Simulation summary

According to r²SCAN+rVV10, CdTlRbBr4 in P21/m has a calculated minimum direct band gap of 4.03 eV and a calculated energy gap including spin-orbit interaction of 3.77 eV.